{"formula": "Co2PtCu2", "sg": "Cmmm", "xc": "DFT (r2SCAN)", "volume that the moments add [%]": 3.20, "magnetic deformation [%]": 0.63}